compound & space group & system & theory & energy relative to the unstrained cell [meV/atom] & uniaxial stress, positive in tension [GPa] \\
\hline
Sn2PbSi & Pmm2 & +2.25% uniaxial strain along [010] & PET-OMAD-S (machine-learned potential) & 2.465 & 1.086 \\